Computed values

According to r²SCAN, the (001) facet of Na3YBr6 (sodium yttrium bromide) (P21/c) has an ionization potential (IP) of 7.0 eV.
At the r²SCAN level, the (100) facet of AgPN2 (I-42d) shows an ionization potential (IP) of 5.5 eV.
According to r²SCAN, the (30-2) facet of Ga3Al4SbAs6 (C2) has an ionization potential (IP) of 5.3 eV.
At the r²SCAN+rVV10 level, the (010) facet of Na2CdTe2 (Ibam) shows an ionization potential (IP) of 5.0 eV.
According to r²SCAN+U, the (101) facet of BaCaFe2O5 (P4/mmm) has an ionization potential (IP) of 3.8 eV.
According to r²SCAN+rVV10, the (10-14) surface of AgTaO3 (R-3c) has an ionization potential (IP) of 5.8 eV.
At the r²SCAN+rVV10 level, the (01-18) facet of Na2LuBiTe4 (R-3m) shows an ionization potential (IP) of 4.9 eV.
According to r²SCAN+U+rVV10, the (110) facet of Cu6SnO8 (Fm-3m) has an ionization potential (IP) of 6.0 eV.